1. Ge(100)-(2×1) with one OH and one H coadsorbed on each dimer in a non-alternating arrangement along the row, Zr atom (in Cl3Zr; bonded to 3 Cl, and to 2 O of the surface) of reacted ZrCl4 (split into Cl3HOZr (with OH from the slab, on O) and Cl (on Ge)), coverage = 0.78/nm2: r²SCAN+rVV10 (remark: other products may be lower) minimum Zr–Cl bond length 2.37 Å, max. Zr-Cl bond distance 2.44 Å, min. Zr-O bond length (to surface) 1.92 Å, longest Zr–O(surf) bond length 2.27 Å, perpendicular height above the outermost heavy atom of the adsorbate-free substrate 1.2 Å
2. bixbyite In2O3 exposing an adsorbate-free (111) plane, Zr atom (in Cl3Zr; bonded to 3 Cl, and to 3 O of the surface) of reacted ZrCl4 (split into Cl3Zr (on In and O) and Cl (on In)), coverage = 0.56/nm2: r²SCAN+rVV10 (remark: other products may be lower) minimum Zr–Cl bond length 2.34 Å, max. Zr-Cl bond distance 2.63 Å, min. Zr-O bond length (to surface) 2.04 Å, longest Zr–O(surf) bond length 2.34 Å, perpendicular height above the outermost heavy atom of the adsorbate-free substrate 1.0 Å